First-principles data

formula; space group; method; V/N [Å³ per atom]
Cd₂SeTe; #8; MACE-MPA-0 (machine-learned potential); 33.5
La-Zn-Ga compound LaZn₄Ga₂; #10; r2SCAN+D3(BJ)-ATM; 17.7
Hf3UN4; Pm-3m; HISS; 12.1
Mn-Fe-Ni compound MnFe₂Ni₂; #166; DFT-r2SCAN; 12.0
Ta-Pt compound TaPt₄; #87; EAM (force field); 15.7
Zr4ZnInC2; P-6m2; PET-OMat-S (machine-learned potential); 17.8
Al₃In₅P₂Sb₆; #6; PET-OMat-S (machine-learned potential); 31.4
Cd₂Zn₃HgS₅Te; #1; DFT-PBEsol; 23.2
Pb3CdS2Se2; R-3m; DFT-r2SCAN; 26.3
barium sulfide BaS₆; #15; DFT (LDA); 23.9
Ti₂Rh₈ZnIn₃Ga₂; #139; DFT-r2SCAN; 14.9
niobium cobalt silicide NbCoSi; #129; DFT-PBEsol; 13.2